Simulation summary

| Formula | Symmetry | Functional | Remark | Result |
|---|---|---|---|---|
| HfBeSi | P63/mmc | r2SCAN | - | intrinsic resistivity at 300 K 12.9 μΩ·cm |
| Mg5Pd5Sb(0001) | P3m1 | r2SCAN+rVV10 | - | γ_surf 1.05 J/m2 |
| ordered Hg0.2Zn0.8SiAs2 | I-4 | r2SCANh | - | average volume per atom 21.8 A^3/atom |
| LuAg3Te3 | P-31m | r2SCAN+rVV10 | with spin-orbit coupling | E_hull (compound itself excluded from the hull) 31 meV/atom |